At the HSE06 level, Ge1 O4 Pt1 (I4$_{1}$md) shows a lowest optical phonon at the zone centre (negative if imaginary) of 108.9 cm⁻¹.